KInTe2 (I-4m2) by r2SCAN+rVV10 -> conduction-band effective mass 0.18 m_0
SnHfO4 (P2/c) by DFT-HSE06 -> atomic volume 12.1 Å³/atom
Bi2AgKS4 (C2/m) by DFT-r2SCAN -> magnetic moment per atom 0.00 μB/atom
GaInZnS4 (I-4) by DFT-HSE06 -> calculated band gap Eg 3.05 eV